| Crystal | Space group | Method | Remark | In2GaAlAs3P–In2GaAlSb3P mixing energy (Cm endmembers as reference) [meV per atom] |
|---|---|---|---|---|
| In2GaAlSb2AsP | Cm | WC | doubtful: it includes the strain energy of another functional's geometry | -0.290 |